Computed values

[HSE06] FeSi-type SbZr: calculated band gap = 0.00 eV
[PBEsol] Mo3O12Re [Im-3m]: enthalpy of formation = -1.90 eV atom⁻¹
[r2SCAN+rVV10] CaCl2PbSe2Tl2 [R3m]: cell volume per atom = 30.1 Å3/atom
[PBEsol+DMFT] CuMgSe4Zn2 [I-42m], uniaxial strain ε = +1% along [100]: long-time d-shell moment in the paramagnet (maximum over sites) = 0.047 μB, maximum instantaneous local moment of a d shell = 0.412 μB, quasiparticle mass enhancement 1/Z = 1.016
[PBEsol] Hg2MgS3 [Cc] (remark: without LO-TO splitting): ω_max(Γ) = 346 cm⁻¹
[vdW-DF2] AlCu2GaY [I4mm], at a pressure of 20 GPa: DOS within ~0.2 eV of EF = 0.499 states/eV per atom
[PBEsol] Cl3CrFTl2 [Immm] (remark: doubtful: it relaxed to a cell whose proportions differ from the given one's by over 8%): lowest q = 0 optical phonon frequency ν_opt (minus sign if imaginary) = 25.84 cm⁻¹
[vdW-DF-cx] B2Ba2MnO6 [C2/m], ferromagnetic (001) sheets with alternating magnetization (remark: doubtful: it includes the strain energy of another functional's geometry): total energy relative to the ferromagnetically initialized calculation = -3.41 meV per Mn atom
[PBEsol] Ba2O6TaTi [Fm-3m], at a pressure of 4.5 GPa: cell volume per atom = 12.8 Å3/atom
[MGGAC] CuGa4PdTi2 [Amm2]: DOS within ~0.2 eV of EF = 0.511 states/eV per atom
[PBEsol] ordered Sr2Zn0.5Cd0.5 [P4/nmm], cell parameters taken from Ba4ZnCd: mean nearest-neighbour distance = 3.500 Å, first-shell ⟨d⟩ at the Sr site = 3.911 Å
[rVV10] FeIn4 [Im-3m], 120° spin spiral (remark: doubtful): total energy with respect to the ferromagnetically initialised state = 153.9 meV per Fe atom
[r2SCAN] BaZrV2O8 [P-3m1]: enthalpy of formation = -3.12 eV atom⁻¹
[HSE06+BSE] F6LaNaTl2 [I4/m]: refractive index at 589 nm including excitonic effects = 1.896
[PBEsol] inverse Heusler Ti2FeGa [F-43m], +1.2% uniaxial strain along [111]: calculated band gap = 0.00 eV
[PBEsol+DMFT] Hf4ZrVN4 [Cm]: calculated band gap = 0.00 eV